Computed values

compound & symmetry & theory & result \\
\hline
Bi2MoS & C2/m & r2SCAN+rVV10 & free-carrier plasma energy without interband screening 3.50 eV; lowest principal unscreened plasma frequency 0.91 eV; energy of the lowest plasmon mode 18.19 eV; solar absorptance of an opaque sample 45 %; visible transmittance T_vis at a film thickness of 10 nm 19 %; energy width ΔE of the hyperbolic window 0.19 eV \\
SnPt2Y2 & Cmmm & DFT (r2SCAN) & free-carrier plasma energy without interband screening 4.73 eV; lowest principal unscreened plasma frequency 3.69 eV; energy of the lowest plasmon mode 13.48 eV; solar absorptance of an opaque sample 45 %; visible transmittance T_vis at a film thickness of 10 nm 25 %; energy width ΔE of the hyperbolic window 0.00 eV \\
La3Rh2Pd2Sn4 & Immm & DFT (r2SCAN) & free-carrier plasma energy without interband screening 2.77 eV; lowest principal unscreened plasma frequency 2.43 eV; energy of the lowest plasmon mode 12.04 eV; solar absorptance of an opaque sample 49 %; visible transmittance T_vis at a film thickness of 10 nm 33 %; energy width ΔE of the hyperbolic window 0.00 eV \\
Co2Hf3 & Immm & DFT (r2SCAN) & free-carrier plasma energy without interband screening 3.74 eV; lowest principal unscreened plasma frequency 3.36 eV; energy of the lowest plasmon mode 17.30 eV; solar absorptance of an opaque sample 39 %; visible transmittance T_vis at a film thickness of 10 nm 19 %; energy width ΔE of the hyperbolic window 0.00 eV \\
Tc2Ru5Ir & Amm2 & DFT (r2SCAN) & free-carrier plasma energy without interband screening 6.29 eV; lowest principal unscreened plasma frequency 5.90 eV; energy of the lowest plasmon mode 10.86 eV; solar absorptance of an opaque sample 30 %; visible transmittance T_vis at a film thickness of 10 nm 6 %; energy width ΔE of the hyperbolic window 0.00 eV \\
Al12Nb & Im-3 & DFT (r2SCAN) & free-carrier plasma energy without interband screening 3.59 eV; energy of the lowest plasmon mode 16.31 eV; plasmonic quality factor −ε1/ε2 at 633 nm 0.45; solar absorptance of an opaque sample 28 %; visible transmittance T_vis at a film thickness of 10 nm 9 %; average interband dielectric loss factor ε″ over the 800–2500 nm band 80 \\
AlNi2Ho2 & Immm & DFT (r2SCAN) & free-carrier plasma energy without interband screening 4.02 eV; lowest principal unscreened plasma frequency 2.82 eV; energy of the lowest plasmon mode 14.63 eV; plasmonic quality factor −ε1/ε2 at 633 nm 0.10; solar absorptance of an opaque sample 39 %; visible transmittance T_vis at a film thickness of 10 nm 25 % \\
Sc2SiSe & Cmcm & DFT (r2SCAN) & free-carrier plasma energy without interband screening 3.00 eV; lowest principal unscreened plasma frequency 2.04 eV; energy of the lowest plasmon mode 17.71 eV; solar absorptance of an opaque sample 56 %; visible transmittance T_vis at a film thickness of 10 nm 40 %; energy width ΔE of the hyperbolic window 0.00 eV \\
Pa2GdO6 & Immm & DFT (r2SCAN) & free-carrier plasma energy without interband screening 1.31 eV; lowest principal unscreened plasma frequency 0.85 eV; energy of the lowest plasmon mode 1.28 eV; transparency bandwidth above the plasmon resonance 3.04 eV; solar absorptance of an opaque sample 83 %; visible transmittance T_vis at a film thickness of 10 nm 94 % \\
Mg3Ni9GeC2 & P-3m1 & DFT (r2SCAN) & free-carrier plasma energy without interband screening 2.74 eV; lowest principal unscreened plasma frequency 2.60 eV; energy of the lowest plasmon mode 16.43 eV; plasmonic quality factor −ε1/ε2 at 633 nm 0.48; solar absorptance of an opaque sample 40 %; visible transmittance T_vis at a film thickness of 10 nm 35 % \\
Pd4LaTe2 & P4_2/mnm & DFT (r2SCAN) & free-carrier plasma energy without interband screening 2.51 eV; lowest principal unscreened plasma frequency 1.68 eV; energy of the lowest plasmon mode 12.60 eV; solar absorptance of an opaque sample 50 %; visible transmittance T_vis at a film thickness of 10 nm 30 %; energy width ΔE of the hyperbolic window 0.03 eV \\
Al12RhLa4 & Im-3m & DFT (r2SCAN) & free-carrier plasma energy without interband screening 3.35 eV; energy of the lowest plasmon mode 14.09 eV; plasmonic quality factor −ε1/ε2 at 633 nm 0.02; solar absorptance of an opaque sample 39 %; visible transmittance T_vis at a film thickness of 10 nm 17 %; average interband dielectric loss factor ε″ over the 800–2500 nm band 40 \\
Y6Sb2Te3S & C2/m & r2SCAN+rVV10 & free-carrier plasma energy without interband screening 2.46 eV; lowest principal unscreened plasma frequency 1.80 eV; energy of the lowest plasmon mode 15.74 eV; solar absorptance of an opaque sample 58 %; visible transmittance T_vis at a film thickness of 10 nm 56 %; energy width ΔE of the hyperbolic window 0.00 eV \\
La2Mg5Zn12 & R-3m & DFT (r2SCAN) & free-carrier plasma energy without interband screening 3.71 eV; lowest principal unscreened plasma frequency 3.57 eV; energy of the lowest plasmon mode 11.93 eV; plasmonic quality factor −ε1/ε2 at 633 nm 0.43; solar absorptance of an opaque sample 31 %; visible transmittance T_vis at a film thickness of 10 nm 16 % \\
IrFeZrHf & F-43m & DFT (r2SCAN) & free-carrier plasma energy without interband screening 4.00 eV; energy of the lowest plasmon mode 13.33 eV; solar absorptance of an opaque sample 45 %; visible transmittance T_vis at a film thickness of 10 nm 25 %; average interband dielectric loss factor ε″ over the 800–2500 nm band 34 \\
CoFe4Ti5 & P4/mmm & DFT (r2SCAN) & free-carrier plasma energy without interband screening 3.65 eV; energy of the lowest plasmon mode 10.42 eV; solar absorptance of an opaque sample 45 %; visible transmittance T_vis at a film thickness of 10 nm 15 %; energy width ΔE of the hyperbolic window 0.00 eV; average interband dielectric loss factor ε″ over the 800–2500 nm band 25 \\